r2SCAN run on InGaZnO₄ in a low-density amorphous state at 4.75 g/cm³, O atom (neighbours Ga at 1.81 Å (which has 4 O), Zn at 1.90 Å (4 O), Zn at 1.92 Å (4 O)), defect-free, quenched sample 5 (remark: not checked against measurements; a learned potential made the glass) finished: initial-state O 1s binding energy relative to the average for oxygen in the defect-free film = 0.10 eV